DFT results

- Eu4BiI5 in C2/m, #12: r2SCAN+rVV10 net magnetization 0.00 μ_B/atom
- Ba2Pd6InB in R-3m: r2SCAN meta-GGA barium 5p occupation number per atom 5.9, band center ε_5p − E_F of occupied Ba states -13.50 eV, palladium 4d occupation number per atom 9.4, band center ε_4d − E_F of occupied Pd states -2.93 eV, indium 5s occupation number per atom 1.4, band center ε_5s − E_F of occupied In states -6.05 eV
- ordered ZrW0.5Mo1.5 in R-3m, #166: r2SCAN meta-GGA electronic density of states N(E_F) with SO coupling 0.49 per eV per atom
- NaLiSr2H6 in Fm-3m: r2SCAN with spin–orbit coupling VB spin splitting 0.00 meV, valence-band linear Rashba/Dresselhaus spin-splitting coefficient 0.00 eV Å, spin-splitting energy ΔE (CB) 0.00 meV, spin-splitting coefficient α for conduction electrons 0.00 eV Å
- KNa2MnBr6 in P1, #1: HSE06 hybrid DFT calculated E_g^dir 1.17 eV
- TiPd2Pt9 in P4/mmm, #123: r2SCAN meta-GGA electronic density of states at the Fermi level N(E_F) 1.13 per eV per atom
- Ra2ZnReO6 in Fm-3m, #225: HSE06 hybrid DFT calculated band-gap energy 1.25 eV
- Sr3Al2As4 in Pnnm: r2SCAN+rVV10 volume 26.9 Å3/atom
- Mg5Cu4Ag in P4/mmm, #123: r2SCAN meta-GGA optical reflectivity R at 450 nm 82 %, optical reflectivity R at 550 nm 83 %, optical reflectivity R at 633 nm 74 %, optical reflectivity R at 650 nm 72 %
- FeP3 in P-1, #2: r2SCAN meta-GGA volume 13.7 Å3/atom
- Ca2BiTaO6 in P21/m, #11: r2SCAN meta-GGA bandgap (r2SCAN, SOC not included) 2.03 eV
- InSn2Se3 in Immm, #71: r2SCAN+rVV10 (remark: metallic, and in good metals electrons carry most of the heat) bulk modulus divided by modulus of rigidity 2.32, speed of sound (longitudinal) 3.79 km/s, speed of sound (transverse waves) 1.98 km/s, mean sound velocity v_m 2.21 km/s, Debye temperature 222 K, minimum lattice thermal conductivity 0.49 W/m-K